Computed values

At the DFT-r2SCAN level, MnSn3 in P-1 (remark: the magnetic order is undecided) shows a largest atomic magnetic moment of 3.76 μB, a magnetic polarization J of 0.00 T, an abs((N_↑ − N_↓)/(N_↑ + N_↓)) at E_F of 0.00 % and an energy of the lowest non-ferromagnetic order relative to the ferromagnetic state of -2 meV per magnetic atom.
At the DFT-r2SCAN level, MgFeCo2 in R3m shows a largest atomic magnetic moment of 2.76 μB, a magnetic polarization J of 1.29 T, an abs((N_↑ − N_↓)/(N_↑ + N_↓)) at E_F of 56 % and an energy of the lowest non-ferromagnetic order relative to the ferromagnetic state of 43 meV per magnetic atom.
According to r²SCAN+rVV10, Ru₃As₂ in P-4m2 has a largest atomic magnetic moment of 0.94 μB, a magnetic polarization J of 0.41 T, an abs((N_↑ − N_↓)/(N_↑ + N_↓)) at E_F of 46 % and an energy of the lowest non-ferromagnetic order relative to the ferromagnetic state of 9 meV per magnetic atom.
According to DFT-r2SCAN, W₃Ru₃Cd in P-6m2 (remark: the magnetic order is undecided) has a largest atomic magnetic moment of 0.21 μB, a magnetic polarization J of 0.05 T, an abs((N_↑ − N_↓)/(N_↑ + N_↓)) at E_F of 13 % and an energy of the lowest non-ferromagnetic order relative to the ferromagnetic state of 1 meV per magnetic atom.
At the DFT-r2SCAN level, MnTiNbN₂ in P4/nmm shows a largest atomic magnetic moment of 2.61 μB, a magnetic polarization J of 0.00 T, an abs((N_↑ − N_↓)/(N_↑ + N_↓)) at E_F of 0.00 % and an energy of the lowest non-ferromagnetic order relative to the ferromagnetic state of -130.1 meV per magnetic atom.
According to DFT-r2SCAN, LaMnCuGe₂ in I-4m2 has a largest atomic magnetic moment of 3.72 μB, a magnetic polarization J of 0.49 T, an abs((N_↑ − N_↓)/(N_↑ + N_↓)) at E_F of 34 % and an energy of the lowest non-ferromagnetic order relative to the ferromagnetic state of 71 meV per magnetic atom.
At the DFT-r2SCAN level, Y2TiN2 in C2 shows a largest atomic magnetic moment of 0.06 μB, a magnetic polarization J of 0.01 T and an abs((N_↑ − N_↓)/(N_↑ + N_↓)) at E_F of 2 %.
According to DFT-r2SCAN, Y₅B in R-3m (remark: the magnetic order is undecided) has a largest atomic magnetic moment of 0.42 μB, a magnetic polarization J of 0.18 T, an abs((N_↑ − N_↓)/(N_↑ + N_↓)) at E_F of 4 % and an energy of the lowest non-ferromagnetic order relative to the ferromagnetic state of 0.0 meV per magnetic atom.
According to DFT-r2SCAN, Cr7N in P4/nmm has a largest atomic magnetic moment of 2.51 μB, a magnetic polarization J of 0.00 T and an abs((N_↑ − N_↓)/(N_↑ + N_↓)) at E_F of 0.00 %.
According to DFT-r2SCAN, Cr2NiIn in C2/m has a largest atomic magnetic moment of 3.00 μB, a magnetic polarization J of 0.00 T and an abs((N_↑ − N_↓)/(N_↑ + N_↓)) at E_F of 0.00 %.
According to r²SCAN+U, CuPtO2 in I4122 has a largest atomic magnetic moment of 0.64 μB, a magnetic polarization J of 0.00 T and an energy of the lowest non-ferromagnetic order relative to the ferromagnetic state of -13 meV per magnetic atom.
According to r²SCAN+U, Y₂NiSiO₆ in C2/c has a largest atomic magnetic moment of 1.63 μB, a magnetic polarization J of 0.00 T and an energy of the lowest non-ferromagnetic order relative to the ferromagnetic state of -47 meV per magnetic atom.
At the DFT-r2SCAN level, YMo₅ in Cmcm shows a largest atomic magnetic moment of 0.15 μB, a magnetic polarization J of 0.00 T, an abs((N_↑ − N_↓)/(N_↑ + N_↓)) at E_F of 2 % and an energy of the lowest non-ferromagnetic order relative to the ferromagnetic state of 4 meV per magnetic atom.
At the DFT-r2SCAN level, CrGa₂ in P4/mmm shows a largest atomic magnetic moment of 3.05 μB, a magnetic polarization J of 0.00 T, an abs((N_↑ − N_↓)/(N_↑ + N_↓)) at E_F of 0.00 % and an energy of the lowest non-ferromagnetic order relative to the ferromagnetic state of -121.7 meV per magnetic atom.
According to DFT-r2SCAN, CaMn₂Ge₂H in P4/mmm has a largest atomic magnetic moment of 3.23 μB, a magnetic polarization J of 0.00 T, an abs((N_↑ − N_↓)/(N_↑ + N_↓)) at E_F of 0.00 % and an energy of the lowest non-ferromagnetic order relative to the ferromagnetic state of -173 meV per magnetic atom.
According to DFT-r2SCAN, K₂MnAgH₆ in Fm-3m has a largest atomic magnetic moment of 3.19 μB, a magnetic polarization J of 0.38 T, an abs((N_↑ − N_↓)/(N_↑ + N_↓)) at E_F of 100 % and an energy of the lowest non-ferromagnetic order relative to the ferromagnetic state of 47 meV per magnetic atom.